Computed values

## a-HfO₂ (6.7 OH/nm²), reaction O-H* + Hf(MeCp)2Me2 → O-Hf(MeCp)Me2* + MeCpH (Hf(MeCp)2Me2 = dimethylbis(methylcyclopentadienyl)hafnium) at a full inhibitor layer of aniline (bound by aniline + OH* → C6H6N* + H2O; 4.2 per nm²), less one molecule per cell,, 1.19 nm² supercell, gas pressure 10 Pa
transition-state theory on r2SCAN+rVV10 results
remark: not checked against measurements; a surface atom is drawn up, over an unknown barrier; an unconfirmed saddle; one patch of a glass that a learned potential made; with estimated vibrations
log10 of the forward prefactor in s⁻¹ at 250 °C, with the adsorbed state as the initial state: 11.9
log10 of the surface reaction rate constant relative to the adsorbed state, k in s⁻¹, T = 250 °C: -17.2

## gas-phase ion-pair formation e⁻ + GeCl4(NMe3) → GeCl4⁻ + NMe3⁺ + e⁻
ωB97M-V//ωB97X-D3(BJ) results
remark: not checked against measurements
thermochemical threshold at 0 K: 6.05 eV

## wurtzite-structure Ga₀.₇₅Sc₀.₂₅N with 16.7% of its cation sites occupied by In, σ = 0, monodomain, single SQS configuration, Ga₂₈Sc₁₂In₈N₄₈
DFT-r2SCAN results
remark: the same calculation in r2SCAN+rVV10 missed its lab check
piezoelectric charge coefficient (d33): 9.2 pm/V
piezoelectric charge coefficient (d31): -3.8 pm/V
piezoelectric charge coefficient (d15): -3.8 pm/V
d33,f of a substrate-clamped film along the c axis: 5.69 pm/V

## the reaction Al(N(CH3)2)3F* → Al(N(CH3)2)3* + F* on Al-terminated RuAl(100)
rev-vdW-DF2 results
remark: this method puts whole depositions too far uphill
ΔrE for separately adsorbed species: 0.24 eV

## atomic hydrogen bound to Ru(101̄5) in the presence of 2.4 preadsorbed Cp ligands per nm², lateral cell area: 1.69 nm²
optB88-vdW//rev-vdW-DF2 results
remark: the same calculation in rev-vdW-DF2 missed its lab check on clean surfaces; the search may have missed a lower arrangement of the layer
E_form (ref. H₂(g)): -0.55 eV

## coherent rutile TiO₂/HfO₂ multilayer with periodic (100) stacking, alternating 3 and 3 cation layers, zero stress, space group P2, axes of the ideal rutile cell
PBEsol on r2SCAN+rVV10 geometries results
remark: not checked against measurements
average oxygen Born charge along a: -2.83 e
mean Born effective charge Z*bb of O: -2.88 e
mean Z*cc(O): -3.12 e

## gas-phase dissociation SnCl4(NCMe) → SnCl3(NCMe) + Cl, NCMe: acetonitrile
PBE0-D3(BJ)//ωB97X-D3(BJ) results
remark: not checked against measurements
bond dissociation energy at 0 K: 3.37 eV

## amorphous gallium-zinc oxide (1:5 Ga:Zn), O atom (neighbours Zn at 1.91 Å (which has 4 O), Ga at 1.94 Å (4 O), Zn at 1.95 Å (4 O), Zn at 2.00 Å (3 O); 2.83 Å from the defect) at an O vacancy holding one H (charge +1; as H on metal; the missing O was bonded to 4 Zn; nearest metals Zn at 1.8 Å, Zn at 1.9 Å, Zn at 1.9 Å, Zn at 2.7 Å and Ga at 3.8 Å)
LAK on r2SCAN geometries results
remark: such values missed their lab check; a learned potential made the glass; the sign means little, as η is near 1
C_Q(¹⁷O): -2.01 MHz
asymmetry ηQ of the quadrupole coupling tensor: 0.95